DFT results

With DFT-r2SCAN, we obtain for Ni substituting for Co (14-fold site) in Ru2RhCo2Al5 in P1 (1 in 6) an energy of substitution of -0.49 eV.
With vdW-DF-C09, we obtain for a scandium-for-niobium substitution (next to 3 In, 12 Mn and 1 Nb) in Nb$_3$Mn$_7$FeIn in P3m1 (1 out of 9) (remark: doubtful: it includes the strain energy of another functional's geometry) an energy of substitution of -0.12 eV.